Computed values

| Compound | System | Method | Remark | ¹⁷O quadrupole coupling constant (C_Q) [MHz] | Electric field gradient asymmetry parameter |
|---|---|---|---|---|---|
| amorphous form of InGaZnO4 | O atom (bonded to 1 In and 2 Zn; 3.66 Å from the defect) at interstitial H (charge -1; as H on metal; nearest metals Zn at 1.8 Å, In at 2.0 Å, Ga at 2.8 Å, Ga at 3.1 Å and In at 3.2 Å) | r²SCAN | such values missed their lab check; a learned potential made the glass; usually not the lowest form at this charge | 3.09 | 0.49 |